Simulation summary

According to r2SCAN shifted to the HSE06 gap, SrPbTi2O6 (Amm2) has a RI at 589 nm (along a) of 2.41, a refractive index for 589 nm light polarised parallel to the b-axis of 2.42 and a refractive index at 589 nm for light polarized along c of 2.38. As measured, Pb0.5Sr0.5TiO3 (alloy) has a refractive index of 2.27 (film, at 532 nm).

According to r2SCAN shifted to the HSE06 gap, La3EuO4Cl4 (Pmm2) has a RI at 589 nm (along a) of 2.04, a refractive index for 589 nm light polarised parallel to the b-axis of 2.00 and a refractive index at 589 nm for light polarized along c of 1.93.

According to r2SCAN+rVV10 shifted to the HSE06 gap, C12H12ClCuN5O6 (P-1) has a n(589 nm) at 4° from c of 1.51, a 589 nm refractive index along an indicatrix axis inclined at 37° to a of 1.85 and an index of refraction at 589 nm along a principal axis tilted 57° from b of 2.01.

According to r2SCAN+U+rVV10 shifted to the HSE06 gap, K3Tl3NiBr8 (R-3m) has an index of refraction at 589 nm for light polarized perpendicular to the c-axis of 1.87 and a refractive index at 589 nm for light polarized along c of 1.93.

According to r2SCAN+U+rVV10 shifted to the HSE06 gap, KNaMnBr4 (P21/m) has a refractive index for 589 nm light polarised parallel to the b-axis of 1.75, a n(589 nm) at 7° from c of 1.76 and a refractive index nearly perpendicular to (100) at a wavelength of 589 nm of 1.77.

At the r2SCAN+rVV10 shifted to the HSE06 gap level, CaRuF6 (C2/m) shows an index of refraction at 589 nm along a principal axis tilted 5° from b of 1.61, a n(589 nm) at 26° from c of 1.67 and a 589 nm refractive index along an indicatrix axis inclined at 37° to a of 1.69.

According to r2SCAN+U shifted to the HSE06 gap, NaCo2Mo2O10H3 (C2/m) has a refractive index for 589 nm light polarised parallel to the b-axis of 1.99, a n(589 nm) at 15° from c of 2.01 and a 589 nm refractive index along an indicatrix axis inclined at 40° to a of 2.11.

At the r2SCAN+U+rVV10 shifted to the HSE06 gap level, RbTi2Cl7 (P21/m) shows a 589 nm refractive index along an indicatrix axis inclined at 30° to a of 1.83, a n(589 nm) at 31° from c of 1.95 and a refractive index for 589 nm light polarised parallel to the b-axis of 1.96.

At the r2SCAN+rVV10 shifted to the HSE06 gap level, C14H14AgN5O3 (P2/c) shows a refractive index for 589 nm light polarised parallel to the b-axis of 1.80, a refractive index at 589 nm for light polarized along c of 1.85 and a n(589 nm) for E ⊥ bc of 2.12.

At the r2SCAN+rVV10 shifted to the HSE06 gap level, C16H24O6 (P-1) shows a 589 nm refractive index along an indicatrix axis inclined at 56° to a of 1.53, an index of refraction at 589 nm along a principal axis tilted 37° from b of 1.67 and a n(589 nm) at 48° from c of 1.82.

At the r2SCAN+rVV10 shifted to the HSE06 gap level, K2SnAs2 (Ibam) shows a RI at 589 nm (along a) of 2.94, a refractive index for 589 nm light polarised parallel to the b-axis of 3.09 and a refractive index at 589 nm for light polarized along c of 3.28.

According to r2SCAN+U shifted to the HSE06 gap, CrTiF5 (C2/m) has a refractive index (589 nm, nearly ⊥ ab plane) of 1.50, a 589 nm refractive index along an indicatrix axis inclined at 7° to a of 1.57 and a refractive index for 589 nm light polarised parallel to the b-axis of 1.59.

At the r2SCAN+rVV10 shifted to the HSE06 gap level, K3Ca2USe6 (C2/m) shows a refractive index at 589 nm normal to the ab plane of 2.28, an index of refraction at 589 nm along a principal axis tilted 4° from b of 2.41 and a 589 nm refractive index along an indicatrix axis inclined at 4° to a of 2.41.

At the r2SCAN+rVV10 shifted to the HSE06 gap level, K3Y2BiS6 (C2/m) shows a refractive index at 589 nm normal to the ab plane of 2.32, a refractive index for 589 nm light polarised parallel to the b-axis of 2.50 and a RI at 589 nm (along a) of 2.50.

According to r2SCAN shifted to the HSE06 gap, CsC3ON3 (P21/c) has a refractive index for 589 nm light polarised parallel to the b-axis of 1.51, a 589 nm refractive index along an indicatrix axis inclined at 40° to a of 1.76 and a n(589 nm) at 35° from c of 1.95.

According to r2SCAN+U+rVV10 shifted to the HSE06 gap, Fe3Br8 (C2/m) has a refractive index for 589 nm light polarised parallel to the b-axis of 2.05, a n(589 nm) at 3° from c of 2.25 and a refractive index nearly perpendicular to (100) at a wavelength of 589 nm of 2.33.

According to r2SCAN+U shifted to the HSE06 gap, MgMnTi(PO4)3 (Cc) has a refractive index (589 nm, nearly ⊥ ab plane) of 1.81, a 589 nm refractive index along an indicatrix axis inclined at 9° to a of 1.85 and a refractive index for 589 nm light polarised parallel to the b-axis of 1.86.

At the r2SCAN+rVV10 shifted to the HSE06 gap level, Sr2GeCl6 (P21/c) shows a RI at 589 nm (along a) of 1.95, a refractive index at 589 nm normal to the ab plane of 1.96 and a refractive index for 589 nm light polarised parallel to the b-axis of 1.98.

According to r2SCAN shifted to the HSE06 gap, LiNdGeO4 (Pbcn) has a RI at 589 nm (along a) of 1.89, a refractive index for 589 nm light polarised parallel to the b-axis of 1.90 and a refractive index at 589 nm for light polarized along c of 1.89.

At the r2SCAN shifted to the HSE06 gap level, LiCuNpS3 (Cmcm) shows a RI at 589 nm (along a) of 3.70, a refractive index for 589 nm light polarised parallel to the b-axis of 2.73 and a refractive index at 589 nm for light polarized along c of 3.36.

At the r2SCAN shifted to the HSE06 gap+SOC level, GaAtCl (C2/m) shows a n(589 nm) at 50° from c of 2.03, a 589 nm refractive index along an indicatrix axis inclined at 33° to a of 2.71 and a refractive index for 589 nm light polarised parallel to the b-axis of 2.90.

At the r2SCAN+rVV10 shifted to the HSE06 gap level, Ba6OSe3S2 (C2/m) shows a refractive index for 589 nm light polarised parallel to the b-axis of 2.26, a refractive index nearly perpendicular to (100) at a wavelength of 589 nm of 2.27 and a n(589 nm) at 8° from c of 2.28.

At the r2SCAN+rVV10 shifted to the HSE06 gap level, RbK2Au3As2 (R-3m) shows an index of refraction at 589 nm for light polarized perpendicular to the c-axis of 4.24 and a refractive index at 589 nm for light polarized along c of 3.34.

At the r2SCAN+rVV10 shifted to the HSE06 gap level, BaLaAgSe3 (Pnma) shows a RI at 589 nm (along a) of 2.91, a refractive index for 589 nm light polarised parallel to the b-axis of 2.89 and a refractive index at 589 nm for light polarized along c of 2.92.

According to r2SCAN+rVV10 shifted to the HSE06 gap, Cs2BeBr4 (Pnma) has a RI at 589 nm (along a) of 1.76, a refractive index for 589 nm light polarised parallel to the b-axis of 1.76 and a refractive index at 589 nm for light polarized along c of 1.75.

According to r2SCAN+U shifted to the HSE06 gap, KMnF4·H2O (C2/c) has a refractive index (589 nm, nearly ⊥ ab plane) of 1.47, a 589 nm refractive index along an indicatrix axis inclined at 8° to a of 1.51 and a refractive index for 589 nm light polarised parallel to the b-axis of 1.54.

At the r2SCAN shifted to the HSE06 gap level, LiAc2SbO6 (C2/m) shows a refractive index nearly perpendicular to (100) at a wavelength of 589 nm of 2.00, a refractive index for 589 nm light polarised parallel to the b-axis of 2.00 and a n(589 nm) at 5° from c of 2.02.

At the r2SCAN shifted to the HSE06 gap level, CuAuNb2S4 (P-3m1) shows an index of refraction at 589 nm for light polarized perpendicular to the c-axis of 4.74 and a refractive index at 589 nm for light polarized along c of 4.18.

According to r2SCAN shifted to the HSE06 gap, LiBiB2O5 (C2/c) has a refractive index for 589 nm light polarised parallel to the b-axis of 1.83, a refractive index at 589 nm for light polarized along c of 1.85 and a n(589 nm) for E ⊥ bc of 1.95.

At the r2SCAN shifted to the HSE06 gap+SOC level, CsPb2GaF8 (P-1) shows a 589 nm refractive index along an indicatrix axis inclined at 21° to a of 1.68, an index of refraction at 589 nm along a principal axis tilted 26° from b of 1.70 and a refractive index (589 nm, nearly ⊥ ab plane) of 1.72.

According to r2SCAN shifted to the HSE06 gap, Cs3RbZn2Sn2 (Pm) has a n(589 nm) at 16° from c of 2.98, a refractive index for 589 nm light polarised parallel to the b-axis of 3.79 and a 589 nm refractive index along an indicatrix axis inclined at 37° to a of 4.24.

According to r2SCAN+rVV10 shifted to the HSE06 gap, Rb2PdS2 (Immm) has a RI at 589 nm (along a) of 2.81, a refractive index for 589 nm light polarised parallel to the b-axis of 2.39 and a refractive index at 589 nm for light polarized along c of 2.00.